Calculations on a polar o-phase (Pca21) HfO2 (110) film with 8 layers of metal ions and vacuum on both sides (polar axis c, with 3 HCl taken up on each face per 36 Å² cell) with one-shot HSE06 on r2SCAN+rVV10 orbitals and geometries (remark: not checked against measurements; some molecules are loosely bound and turn easily; sensitive to the arrangement of H; the k-mesh can miss a band edge) yield an ionization energy of the surface with the higher vacuum level of 8.60 eV, an IE (lower-E_vac face) of 8.42 eV, an E_EA on the high-vacuum-level side of the film of 3.26 eV, an electron affinity (EA) on the lower-vacuum-level side of 3.09 eV and a calculated energy gap (counting any surface states) of 5.33 eV.
With r2SCAN+rVV10, we obtain for a free-standing (111) film of 5 cation layers cut from monoclinic (P21/c) ZrO2 (with 1 × (O added as a peroxide) on each face per 49 Å² cell) (remark: not checked against measurements; the k-mesh can miss a band edge) an IP (average of both sides) of 6.57 eV, an E_ea averaged over the two sides of 3.15 eV and a calculated energy gap (counting any surface states) of 3.41 eV.